Simulation summary

K2CuNbSe4 (Fddd), (012) surface / r2SCAN+rVV10 / specific surface energy: 0.28 J m-2
HfIrCu (Imma), (112) surface / r²SCAN / specific surface energy: 2.23 J m-2
BaTaO3 (Pm-3m), (1 1 1) face / r2SCAN+rVV10 / specific surface energy: 1.74 J m-2
TlGa15Ge8S8 (C2), (2 2 -1) face / r²SCAN / specific surface energy: 0.63 J m-2
WAlB (Cmcm), (170) surface / r²SCAN / specific surface energy: 2.17 J m-2
MgSnBi2 (I-42d), (0 0 1) face / r2SCAN+rVV10 / specific surface energy: 0.61 J m-2
Tl2SnTe3 (Pnma), (1 1 0) face / r2SCAN+rVV10 (remark: perhaps lowered by a distortion) / specific surface energy: 0.33 J m-2
Co8Pt (Cmcm), (1 0 0) face / r2SCAN+rVV10 / specific surface energy: 2.77 J m-2
Ta5Ni (C2/m), (20-1) surface, no spin / r²SCAN / specific surface energy: 2.51 J m-2
Fe6CoSi (R-3m), (02-21) face / r²SCAN / specific surface energy: 2.57 J m-2
Ta4ZnB (P4/mcc), (110) surface / PBEsol / specific surface energy: 2.91 J m-2
spinel CuCr2S4, (3 1 0) face / r²SCAN / specific surface energy: 0.90 J m-2
MnIn3Al8Sb12 (P1), (2 3 1) face / r2SCAN+rVV10 / specific surface energy: 0.70 J m-2
Ca3Pd2Ga9 (Immm), (011) surface / r²SCAN / specific surface energy: 0.98 J m-2
Pb7HgTi12O32 (Cm), (1 1 -1) face / r2SCAN+rVV10 / specific surface energy: 0.89 J m-2
GdMnB4 (Pbam), (1 1 0) face / r²SCAN / specific surface energy: 2.76 J m-2